DFT results

Task: estimate the DFT-HSE06 result for Ba12MoZnSn3P11 (P1).
Answer: calculated min. direct gap 0.68 eV

Q: What does r2SCAN+U give for TiV2MoO10 (titanium vanadium molybdenum oxide) (P21, no. 4)?
A: The ρ is 3.14 g/cc.

Task: estimate the DFT-r2SCAN result for a (102)-oriented surface of FeCoSi2 (iron cobalt silicide) (P21, no. 4).
Answer: vacuum work function 4.6 eV

Task: estimate the DFT-r2SCAN result for ScCoGe (scandium cobalt germanide) (P4/nmm, no. 129).
Answer: incompressibility 99 GPa

Q: What does r2SCAN+rVV10 give for As2S15 (C2/c)?
A: The ρ is 2.38 g/cc, the decomposition energy (negative if stable) is 29 meV atom⁻¹ and the cohesive energy per atom is 3.10 eV per atom.

Q: What does DD-RSH-CAM with spin-orbit coupling give for CuZn2AlTe4 (copper zinc aluminum telluride) (I-42m, no. 121)?
A: The calculated minimum direct energy gap less the fundamental gap with the dielectric-dependent range-separated hybrid DD-RSH-CAM is 0.00 eV.

Task: estimate the HSE06+D3 result for YBiO4 (yttrium bismuth oxide) (I41/a, no. 88).
Answer: formation energy per atom -2.1 eV per atom

Experiment gives GaN (F-43m) a density of 6.095 g/cm³ (zincblende). Experiment gives GaN (P63mc) a cohesive energy of 204.8 kcal/mol.
Task: estimate the DFT-r2SCAN result for β-GaN.
Answer: ρ 6.11 g/cc, decomposition energy (negative if stable) 7 meV atom⁻¹ and cohesive energy per atom 4.46 eV per atom

Q: What does DFT-r2SCAN give for CuGaPb2 (I4/mcm)?
A: The formation energy per atom is 0.1 eV per atom.

Task: estimate the DFT-r2SCAN result for a (010)-oriented surface of Mn2Os3Si (manganese osmium silicide) (Cmcm, no. 63).
Answer: r²SCAN adsorption energy of O -0.40 eV, r²SCAN adsorption energy of N -1.07 eV and r²SCAN adsorption energy difference ΔE_N* − ΔE_O* -0.67 eV

Q: What does DFT-r2SCAN give for MgRhSn2 (Pnma)?
A: The G is 33 GPa and the Young's modulus of elasticity is 87 GPa.

Q: What does the study of a defect (r2SCAN+rVV10, against HSE06's band edges) give for a Na substitutional on Cd in Al2CdSiP4 (Pmn21, no. 31)?
A: The E_form (mid-gap Fermi level, growth conditions favoring the defect) is 0.98 eV.

Task: estimate the DFT-r2SCAN result for Na2RaBa2HgAs2S2 (P-3m1).
Answer: formation energy per atom -1.4 eV per atom

Q: What does DFT-r2SCAN give for Sn2ZrHf2Rb4O12 (P-3m1, no. 164)?
A: The volume per atom is 15 A^3/atom.

Task: estimate the DFT-r2SCAN result for Ni2W2B2H (Amm2, no. 38) (spin polarization neglected).
Answer: formation energy per atom -0.2 eV per atom

Task: estimate the DFT-r2SCAN result for Be2SiO4 (R-3).
Answer: r2SCAN high-frequency relative permittivity 2.74